Calculated properties

Compound  Space group  Case  Theory  Remark  Result
orthorhombic Cu5Au (100)  Cmmm  9.2-Å-thick slab  r²SCAN+SOC  -  surface energy σ 1.63 J m⁻²
monoclinic PtNi3Co2Si6  Pm  -  rSCAN  -  DOS within ~0.4 eV of E_F 0.255 states/eV per atom
1T-SiTe2  P-3m1  -  PBEsol+D3(BJ)  doubtful  DOS within ~0.4 eV of E_F 0.429 states/eV per atom
dhcp FeH  P63/mmc  (11-20) surface, 6.5 Å film  r2SCAN  -  DOS within ~0.2 eV of E_F 0.325 states/eV per atom; electron spin polarization in an energy window around E_F -51.77 %; largest local spin magnetic moment μ_spin 2.718 μ_B